Computed values

compound; space group; system; functional; remark; result; experimental value
PuPt; Cmcm, No. 63; -; DFT (r2SCAN); -; "D(E) averaged from about 0.4 eV below to about 0.4 eV above EF 1.592 states/eV per atom; DOS spin polarization near EF 69.73 %; largest atomic spin magnetic moment 5.078 μB"; -
(100) TiNi3Al4 surface; I4/mmm, No. 139; 7.7-Å-thick slab; DFT-PBEsol; -; surface energy γ 1.9 J/m2; -
Hf2Nb2In; I4/mmm, No. 139; Sn incorporated on the In sublattice, on 1 of 5 sublattice sites; WC; -; D(E) averaged from about 0.4 eV below to about 0.4 eV above EF 0.889 states/eV per atom; -
La2Ir4RhGe3; P-4m2, No. 115; -; r²SCAN+SOC; -; D(E) averaged from about 0.4 eV below to about 0.4 eV above EF 0.553 states/eV per atom; -
(110) CrMn2Ni surface; Fm-3m, No. 225; 8.0-Å-thick slab; rMS-RPBEl; doubtful; work function φ 4.7 eV; -
(100) SrIr2Si2 surface; I4/mmm, No. 139; 16.4-Å-thick slab; r²SCAN+SOC; -; surface energy γ 1.7 J/m2; -
Ba2PbSc4O9; R-3m, No. 166; -; hybrid DFT (HSE06); -; "density 5.862 g cm⁻³; mean NN distance 2.183 angstrom; cell length a 5.756 angstrom; lattice parameter c 23.86 angstrom; mean Ba–neighbor distance (9 nearest neighbors) 2.841 angstrom; mean Pb–neighbor distance (9 nearest neighbors) 2.967 angstrom"; -
WCoPt2; I4/mmm; (100) surface, 3.8 Å film; MACE-MPA-0 (machine-learned potential); -; surface energy γ 2.3 J/m2; -
VMoNbS6; Cm; sheet, 2 layers; r²SCAN+D3(BJ); -; "mean NN distance 2.374 angstrom; thickness d from the bottommost to the topmost atom 9.166 angstrom; average interlayer spacing 6.009 angstrom"; -
LaAg3Al2; P6/mmm; Zn substituting for Al, 1 in 12; r²SCAN+D3(BJ); -; D(E) averaged from about 0.4 eV below to about 0.4 eV above EF 0.524 states/eV per atom; -
HfZrTi2Nb4Ge4; Amm2, No. 38; -; DFT (r2SCAN); doubtful: the k-mesh, or the interpolation on it, may be too coarse; "cell length a 5.389 angstrom; lattice parameter b 5.400 angstrom"; -
CsKPb2Bi2; Cm, No. 8; As incorporated on the Bi sublattice, on 1 of 12 sublattice sites; DFT (r2SCAN); -; "lattice parameter b 6.968 angstrom; lattice parameter c 7.146 angstrom; average distance from the dopant site to its 6 nearest neighbors 3.424 angstrom; volume change per atom -0.684 %"; -
In2GaAlP4; Pm; -; M11; -; "calculated widest gap in the density of states around EF 6.145 eV; calculated HOMO-LUMO energy gap ΔEHL 6.145 eV"; Al0.25Ga0.25In0.5P (alloy, F-43m): band gap 2.25 eV (disordered alloy, at direct-indirect crossover composition)
Fe4PdPt4; I4/mmm, No. 139; -; DFT (r2SCAN); -; "D(E) averaged from about 0.4 eV below to about 0.4 eV above EF 0.781 states/eV per atom; DOS spin polarization near EF -57.26 %; largest atomic spin magnetic moment 3.327 μB; energy relative to the composition-weighted average of Fe4Pd5 and Fe4Pt5 in their I4/mmm forms -3.080 meV atom⁻¹"; -
(110) Rb2AgRhCl6 surface; Fm-3m, No. 225; 7.0-Å-thick slab; MS-B86bl; -; E_vac − E_VBM 6.0 eV; -
Ta2AgAl3; P6_3/mmc, No. 194; -; hybrid DFT (HSE06); -; D(E) averaged from about 0.4 eV below to about 0.4 eV above EF 0.193 states/eV per atom; -